Computed values

Ag2Cr2O7 (C2/m) was studied in r2SCAN+rVV10, where its E_form equals -1.40 eV atom⁻¹. In experiments on Ag2Cr2O7 (P-1), the formation enthalpy is -1218 kJ/mol (298 K).